Calculated properties

According to MEAM (force field), the (100) face of Pd5V in Cmmm (t_film = 7.7 Å) has a surface energy of 2.03 J m-2.
At the DFT-PBEsol level, the (110) face of Pd2TaZn in P4/mmm (t_film = 6.0 Å) shows a surface energy of 2.14 J m-2.
At the DFT (LDA) level, the (11-20) face of RbScTe2 in R-3m (t_film = 8.5 Å) (remark: doubtful: it includes the strain energy of another functional's geometry) shows a surface energy of 0.46 J m-2.
At the DFT-HSE06 level, the (100) surface of Zr3Cr2N5 in C2/m (4.4 Å film) (remark: doubtful: it includes the strain energy of another functional's geometry) shows a surface energy of 2.25 J m-2.
At the DFT-HSE06 level, the (100) surface of Th2Pd2In in P4/mbm (7.8 Å film) (remark: doubtful: it includes the strain energy of another functional's geometry) shows a surface energy of 1.53 J m-2.
At the DFT-PBEsol level, the (010) surface of Bi3SbTe2 in C2/c (13.9 Å film) shows a surface energy of 0.35 J m-2.
According to GAM, the (100) surface of ScTi2PtN in I4/mcm (11.4 Å film) (remark: doubtful: it includes the strain energy of another functional's geometry) has a surface energy of 2.02 J m-2.
According to DFT-HSE06, the (10-11) face of AgPd4 in R-3m (t_film = 7.1 Å) (remark: doubtful: it includes the strain energy of another functional's geometry) has a surface energy of 1.38 J m-2.